DFT results

## InSb(110) [F-43m]/InGaO₃(10-12) [P6₃/mmc] heterostructure
r²SCAN+rVV10 with HSE06 band edges results
valence offset (film less substrate): 3.41 eV
conduction offset (film less substrate): 0.204 eV

## Li₃NbO₄(110) [I-43m]/Cu₂O(110) [Pn-3m] heterostructure
r²SCAN+rVV10 with HSE06 band edges results
valence offset (film less substrate): -3.12 eV
conduction offset (film less substrate): 0.409 eV

## BaF₂(111) [Fm-3m]/WSe₂(0001) [P6₃/mmc] heterostructure
r²SCAN+rVV10 with HSE06 band edges results
valence offset (film less substrate): -3.86 eV
conduction offset (film less substrate): 3.56 eV

## InN(0001)A [P6₃mc]/RbNdO₂(0001) [R-3m] heterostructure
r²SCAN+rVV10 with HSE06 band edges results
remark: 4f levels left out
valence offset (film less substrate): -0.685 eV
conduction offset (film less substrate): -4.79 eV

## BaCu₂O₂(100) [I4₁/amd]/BiNbO₄(010) [Pnna] heterostructure
r²SCAN+rVV10 with HSE06 band edges results
valence offset (film less substrate): 1.41 eV
conduction offset (film less substrate): -0.151 eV

## YScO₃(001) [Pnma]/ZnSe(110) [F-43m] heterostructure
r²SCAN+rVV10 with HSE06 band edges results
valence offset (film less substrate): -1.38 eV
conduction offset (film less substrate): 2.58 eV

## CdS(11-20) [P6₃mc]/CsHgF₃(110) [Pm-3m] heterostructure, fit 2
r²SCAN+rVV10 with HSE06 band edges results
valence offset (film less substrate): 0.890 eV
conduction offset (film less substrate): 0.751 eV

## ScTaO₄(010) [P2/c]/ZnO(10-10) [P6₃mc] heterostructure
r²SCAN+rVV10 with HSE06 band edges results
valence offset (film less substrate): -1.30 eV
conduction offset (film less substrate): 1.97 eV

## KPrO₂(0001) [R-3m]/Bi₂Te₃(0001) [R-3m] heterostructure
r²SCAN+rVV10 with HSE06 band edges results
remark: 4f levels left out
valence offset (film less substrate): 0.153 eV
conduction offset (film less substrate): 4.92 eV

## LaP(100) [Fm-3m]/TiO₂(100) [P4₂/mnm] heterostructure
r²SCAN+rVV10 with HSE06 band edges results
valence offset (film less substrate): 3.24 eV
conduction offset (film less substrate): -0.0555 eV

## AlN(10-10) [P6₃mc]/CaSe(100) [Fm-3m] heterostructure
r²SCAN+rVV10 with HSE06 band edges results
valence offset (film less substrate): -0.979 eV
conduction offset (film less substrate): 1.82 eV

## P42/mnm FeGa3(111) on R-3m Sb2Te3(0001)
r²SCAN+rVV10 with HSE06 band edges results
valence offset (film less substrate): -0.343 eV
conduction offset (film less substrate): 0.366 eV

## Pn-3m SiC2N4(100) on Fm-3m CaO(100)
r²SCAN+rVV10 with HSE06 band edges results
valence offset (film less substrate): 0.483 eV
conduction offset (film less substrate): 0.734 eV

## I41/amd ZrSiO4(100) on P-6c2 BaTiSi3O9(0001)
r²SCAN+rVV10 with HSE06 band edges results
valence offset (film less substrate): -1.06 eV
conduction offset (film less substrate): 0.364 eV

## P2/c ZnWO4(110) on P3121 Se(10-10)
r²SCAN+rVV10 with HSE06 band edges results
valence offset (film less substrate): -3.29 eV
conduction offset (film less substrate): -0.518 eV

## I-42m Cu2CdGeSe4(001) on P-4m2 InGaAs2(001) [zincblende (100)]
r²SCAN+rVV10 with HSE06 band edges results
valence offset (film less substrate): -0.985 eV
conduction offset (film less substrate): -0.716 eV

## PbBrF(001) [P4/nmm]/Ge(100) [Fd-3m] heterostructure, fit 4
r²SCAN+rVV10 with HSE06 band edges results
valence offset (film less substrate): -2.93 eV
conduction offset (film less substrate): -0.343 eV

## Aem2 Bi2TeO5(100) on I41/a BaWO4(001)
r²SCAN+rVV10 with HSE06 band edges results
valence offset (film less substrate): 2.01 eV
conduction offset (film less substrate): -1.12 eV

## V₂O₅(001) [P2₁/m]/CaO₂H₂(0001) [P-3m1] heterostructure
r²SCAN+rVV10 with HSE06 band edges results
valence offset (film less substrate): -1.61 eV
conduction offset (film less substrate): -4.92 eV

## BaTiO₃(010) [Amm2]/CuInS₂(110) [I-42d] heterostructure
r²SCAN+rVV10 with HSE06 band edges results
valence offset (film less substrate): -2.44 eV
conduction offset (film less substrate): -0.113 eV

## CdZnTe₂(001) [P-4m2] [zincblende (100)]/CsH(100) [Fm-3m] heterostructure
r²SCAN+rVV10 with HSE06 band edges results
valence offset (film less substrate): 1.09 eV
conduction offset (film less substrate): -0.600 eV

## Si(110) [Fd-3m]/GeO₂(10-10) [P3₁21] heterostructure
r²SCAN+rVV10 with HSE06 band edges results
valence offset (film less substrate): 3.58 eV
conduction offset (film less substrate): -0.732 eV

## CaMg₂As₂(0001) [P-3m1]/Rb₂CaH₄(001) [I4/mmm] heterostructure
r²SCAN+rVV10 with HSE06 band edges results
valence offset (film less substrate): 2.51 eV
conduction offset (film less substrate): -0.0728 eV

## Ba₃GeO(010) [Pnma]/BiVO₄(010) [C2/c] heterostructure
r²SCAN+rVV10 with HSE06 band edges results
valence offset (film less substrate): 2.87 eV
conduction offset (film less substrate): 0.311 eV

## AuBr(001) [P4₂/ncm]/Si(100) [Fd-3m] heterostructure, fit 3
r²SCAN+rVV10 with HSE06 band edges results
valence offset (film less substrate): -0.198 eV
conduction offset (film less substrate): 1.19 eV

## R-3m KLaTe2(11-20) on Fd-3m Si(111), fit 3
r²SCAN+rVV10 with HSE06 band edges results
valence offset (film less substrate): -0.737 eV
conduction offset (film less substrate): 0.107 eV

## F-43m ZnSe(110) on F-43m BP(110)
r²SCAN+rVV10 with HSE06 band edges results
valence offset (film less substrate): -0.996 eV
conduction offset (film less substrate): -0.605 eV

## InGaN₂(110) [Pmc2₁] [wurtzite (10-10)]/BaGeO₃(001) [P2₁2₁2₁] heterostructure
r²SCAN+rVV10 with HSE06 band edges results
valence offset (film less substrate): 2.31 eV
conduction offset (film less substrate): -1.60 eV

## Ba₃Nb₂O₈(0001) [R-3m]/SiC(111)A [F-43m] heterostructure, fit 2
r²SCAN+rVV10 with HSE06 band edges results
valence offset (film less substrate): -4.06 eV
conduction offset (film less substrate): -0.0890 eV

## BaS(100) [Fm-3m]/AlInP₂(001) [P-4m2] [zincblende (100)] heterostructure
r²SCAN+rVV10 with HSE06 band edges results
valence offset (film less substrate): -0.960 eV
conduction offset (film less substrate): -0.0814 eV

## R3m BaTiO3(11-20) on P42/mnm Bi2MgO6(110)
r²SCAN+rVV10 with HSE06 band edges results
valence offset (film less substrate): 0.260 eV
conduction offset (film less substrate): 2.86 eV

## CdTe(110) [F-43m]/BAs(110) [F-43m] heterostructure
r²SCAN+rVV10 with HSE06 band edges results
valence offset (film less substrate): -0.778 eV
conduction offset (film less substrate): -1.24 eV